At the GGA-PBEsol level, rhenium atoms randomly occupying aluminum lattice sites in cubic Al3Sc (scandium trialuminide) (Pm-3m, cubic) (16% of Al sites, equivalent to 12.0 per 100 total lattice sites) shows a shortest distance from Re to the nearest Re of 2.46 Å, a shortest distance from Re to the nearest Sc of 2.72 Å, a shortest distance from Re to the nearest Al of 2.65 Å, a shortest distance from Sc to the nearest Sc of 3.79 Å, a shortest distance from Sc to the nearest Al of 2.74 Å and a shortest distance from Al to the nearest Al of 2.66 Å.